Computed values

Task: estimate the r2SCAN meta-GGA result for monoclinic Rh3La6P in P21/m.
Answer: nearest neighbours (La–Rh) 2.75 Å and nearest neighbours (La–P) 3.05 Å

Task: estimate the r2SCAN+rVV10 result for Ca2ZnSb2 in P21/c.
Answer: nearest neighbours (Zn–Sb) 2.63 Å and nearest neighbours (Ca–Sb) 3.11 Å

Task: estimate the r2SCAN+rVV10 result for triclinic Hg2KSeBr8 in P-1.
Answer: nearest neighbours (Hg–Br) 2.46 Å, nearest neighbours (Se–Br) 2.54 Å and nearest neighbours (K–Br) 3.13 Å

Task: estimate the r2SCAN meta-GGA result for triclinic TeO2 in P-1.
Answer: nearest neighbours (Te–O) 1.89 Å